First-principles data

As_Ni defect 0.3 Å beneath the Ni/Si-terminated (111) surface of NiSi, indexed with b < a < c, As off-site after relaxation
functional: rev-vdW-DF2
vertical position of As above the clean surface's outermost atoms: 1.07 Å
off-centre displacement of the arsenic atom: 1.84 Å
closest arsenic–silicon contact distance: 2.43 Å
q_Bader(As): -0.50 e
largest host-lattice atomic displacement u_max: 0.83 Å

Al/Ni-terminated NiAl(110) with one outermost Al atom replaced by As
functional: rev-vdW-DF2
vertical position of As above the clean surface's outermost atoms: 0.13 Å
off-centre displacement of the arsenic atom: 0.13 Å
closest arsenic–nickel contact distance: 2.47 Å
closest arsenic–aluminum contact distance: 2.92 Å
q_Bader(As): -0.30 e
largest host-lattice atomic displacement u_max: 0.08 Å

one As-for-Al substitution 5.8 Å deep in RuAl(100) with Al termination
functional: rev-vdW-DF2
vertical position of As above the clean surface's outermost atoms: -5.78 Å
off-centre displacement of the arsenic atom: 0.01 Å
closest arsenic–ruthenium contact distance: 2.54 Å
closest arsenic–aluminum contact distance: 2.99 Å
q_Bader(As): 0.02 e
largest host-lattice atomic displacement u_max: 0.07 Å

As in place of one Al atom 2.2 Å below the Al/Ir-terminated IrAl(110) surface
functional: rev-vdW-DF2
vertical position of As above the clean surface's outermost atoms: -2.11 Å
off-centre displacement of the arsenic atom: 0.14 Å
closest arsenic–iridium contact distance: 2.44 Å
q_Bader(As): 0.38 e
largest host-lattice atomic displacement u_max: 0.17 Å